Computed values

| formula | symmetry | system | method | remark | result |
|---|---|---|---|---|---|
| wurtzite InN | No. 186 | +1.5% shear deformation between [11̄00] and [0001] | DFT-PBEsol | - | mean distance to the nearest neighbour 2.156 Å; shortest distance from N to its first shell of neighbours 2.156 Å; longest distance from N to its first shell of neighbours 2.166 Å |
| La₃AlO | No. 221 | +3.38% shear deformation between [110] and [001] | DFT-r2SCAN | - | mean distance to the nearest neighbour 2.720 Å; shortest distance from Al to its first shell of neighbours 3.521 Å; longest distance from Al to its first shell of neighbours 3.606 Å |
| Sr₂YNbO₆ | No. 12 | lattice parameters set to Sr₂ScNbO₆ values | DFT-HSE06 | - | mean distance to the nearest neighbour 2.066 Å; mean distance from the Y site to its 6 nearest neighbours 2.174 Å |
| NiAl₂ | No. 189 | lattice parameters set to IrAl₂ values | DFT-r2SCAN | - | mean distance to the nearest neighbour 2.562 Å; mean distance from the Ni site to its 11 nearest neighbours 2.677 Å |
| Sn2STe | C2/m | on the lattice of Ge2STe | DFT-PBEsol | - | mean distance to the nearest neighbour 2.781 Å; mean distance from the Sn site to its 6 nearest neighbours 2.841 Å |
| ordered In₀.₂₅Ga₀.₇₅N | No. 115 | uniaxially strained by +2.25% along [100], zero transverse strain | DFT-r2SCAN | - | mean distance to the nearest neighbour 1.995 Å; shortest distance from N to its first shell of neighbours 1.968 Å; longest distance from N to its first shell of neighbours 2.152 Å |
| LaIBr2 | Cmc21 | +2% uniaxial strain along [100], other dimensions held | r2SCAN+D3(BJ) | - | mean distance to the nearest neighbour 3.094 Å; shortest distance from I to its first shell of neighbours 3.318 Å; longest distance from I to its first shell of neighbours 3.379 Å |
| CaHfPt₂ | No. 123 | lattice parameters set to CaHfNi₂ values | DFT-r2SCAN | - | mean distance to the nearest neighbour 2.797 Å; mean distance from the Pt site to its 5 nearest neighbours 2.784 Å |
| Sr₂GeO₄ | No. 139 | under biaxial strain of +2% in the (001) plane, other dimensions fixed | DFT-r2SCAN | - | mean distance to the nearest neighbour 2.088 Å; shortest distance from Ge to its first shell of neighbours 1.887 Å; longest distance from Ge to its first shell of neighbours 1.956 Å |
| β-Ga₂O₃ | No. 12 | under biaxial strain of +3% in the (010) plane, other dimensions fixed | DFT-r2SCAN | - | mean distance to the nearest neighbour 1.897 Å; shortest distance from O to its first shell of neighbours 1.857 Å; longest distance from O to its first shell of neighbours 2.113 Å |
| MgAs2O6 | P-31m | -2.4% uniaxial strain along [11-20], other dimensions held | DFT-HSE06 | - | mean distance to the nearest neighbour 1.837 Å; shortest distance from O to its first shell of neighbours 1.800 Å; longest distance from O to its first shell of neighbours 1.817 Å |
| In₂AlGa₃As₆ | No. 1 | lattice parameters set to In₂AlGa₃P₆ values | DFT-r2SCAN | - | mean distance to the nearest neighbour 2.393 Å; mean distance from the As site to its 4 nearest neighbours 2.429 Å |
| VFeCoGa | No. 216 | under biaxial strain of +1.6% in the (001) plane, other dimensions fixed | DFT-r2SCAN | doubtful | mean distance to the nearest neighbour 2.497 Å; shortest distance from Ga to its first shell of neighbours 2.497 Å; longest distance from Ga to its first shell of neighbours 2.497 Å |
| GeO₂ | No. 33 | - | DFT-r2SCAN | doubtful: two programs disagree under PBEsol | mean distance to the nearest neighbour 1.742 Å; shortest distance from O to its first shell of neighbours 1.741 Å; longest distance from O to its first shell of neighbours 1.748 Å |
| Au₂ScBO₄ | No. 82 | lattice parameters set to Ag₂ScBO₄ values | DFT-r2SCAN | - | mean distance to the nearest neighbour 1.763 Å; mean distance from the Au site to its 4 nearest neighbours 2.388 Å |
| CrB-type TaB | - | +3% shear deformation between [100] and [010] | DFT-r2SCAN | - | mean distance to the nearest neighbour 2.135 Å; shortest distance from B to its first shell of neighbours 1.891 Å; longest distance from B to its first shell of neighbours 1.891 Å |